Interstitial Y in diamond cubic Si (Fd-3m) (charge +2, spin 1/2, about C3v symmetry, nucleus: Si with 4 Si at 2.31 to 2.35 Å, 4.86 Å from the atom with the most spin) was studied in hybrid DFT (HSE06) (remark: the isotropic part lacks core polarization), where its isotropic hyperfine constant a(²⁹Si) equals -14.7 MHz and its anisotropic ²⁹Si hyperfine constant b (A∥ = a + 2b) equals 0.15 MHz.